First-principles data

| compound | system | functional | remark | energy barrier measured from the isolated adsorbed reactants [eV] |
|---|---|---|---|---|
| the reaction CH* + O* → OH* + C* on Ru(10-15) | - | optB88-vdW//rev-vdW-DF2 | the same calculation in rev-vdW-DF2 missed its lab check | 1.19 |
| the reaction CH2CHCH2* + O* → CH2CHCH* + OH* on Ir(211) | - | rev-vdW-DF2 | this method missed its lab check | 1.75 |
| the reaction AlH3Cl* + NiCl* → AlH2Cl* + NiHCl* on Al/Ni-terminated NiAl(110) | - | optB88-vdW//rev-vdW-DF2 | the same calculation in rev-vdW-DF2 missed its lab check | 0.38 |
| HCOOH* + Cl* → HCOO* + HCl* step on the (111) surface of Ni | - | RPBE//rev-vdW-DF2 | only an estimate, as no saddle converged | 1.17 |
| the reaction cyclo[C(CCH)CHCHCHCHCH]* + O* → cyclo[C(CCH)CCHCHCHCH]* + OH* on Mo(110) | - | RPBE//rev-vdW-DF2 | - | 1.83 |
| chlorine-transfer step Cp2ScCl* + AlH$_{3}$* → Cp2Sc* + AlH$_{3}$Cl* on Al$_{3}$Sc(111) with Al/Sc termination | - | r2SCAN+rVV10//rev-vdW-DF2 | the same calculation in rev-vdW-DF2 missed its lab check; a lower path, on which other bonds change too, may exist; only an estimate, as no saddle converged | 0.71 |
| elementary step Al(N(CH$_{3}$)$_{2}$)2* + TiCl$_{4}$* → Al(N(CH$_{3}$)$_{2}$)2Cl* + TiCl$_{3}$* over Al$_{3}$Ti(110) with Al termination | - | r2SCAN+rVV10//rev-vdW-DF2 | the same calculation in rev-vdW-DF2 missed its lab check | 0.79 |
| the reaction SiF* + H* → HF* + Si* on Si-terminated C49-TiSi2(021) (axes a < c < b) | - | RPBE//rev-vdW-DF2 | - | 2.19 |
| WCl$_{6}$* + Al* → WCl$_{5}$* + AlCl* step on the (110) surface of W | - | optB88-vdW//rev-vdW-DF2 | the same calculation in rev-vdW-DF2 missed its lab check; a lower minimum lies just before the saddle; the saddle is mainly another motion than the bond's breaking; further bonds break past the saddle; the top lies below the separated reactants or products | -0.08 |
| the reaction Rh(chd)* + O* → Rh(cyclo[CH2CHCHCHCHCH])* + OH* on Rh(111) | chd: 1,3-cyclohexadiene | r2SCAN+rVV10//rev-vdW-DF2 | the same calculation in rev-vdW-DF2 missed its lab check; the slab's lower magnetic state isn't used | 1.04 |
| surface reaction RhCl(CO)$_{2}$(ads) + H(ads) → Rh(CO)$_{2}$(ads) + HCl(ads) on Al/Rh-terminated RhAl(110) | - | rev-vdW-DF2 | this method missed its lab check; only an estimate, as no saddle converged | 1.69 |
| RuF5* + AlH3* -> AlH3F* + RuF4* on Al-terminated RuAl (100) | - | rev-vdW-DF2 | this method missed its lab check | 0.80 |